Compound & System & Functional & Remark & Quadrupole coupling C_Q of ¹⁷O [MHz] & Field-gradient asymmetry η \\
\hline
melt-quenched amorphous InGaZnO₄ (quench rate 270 K/ps) & O atom (bonded to 1 In, 1 Ga and 2 Zn; 3.59 Å from the defect) at interstitial H (charge -1; as a hydroxyl; nearest metals Zn at 2.5 Å, Ga at 2.6 Å, Zn at 2.6 Å, Ga at 2.8 Å and In at 2.8 Å) & r²SCAN & such values missed their lab check; a learned potential made the glass; it may ionize in a larger cell; metals trap two of the electrons, and in HSE06 such forms are almost never as stable as charge +1 & 3.83 & 0.19 \\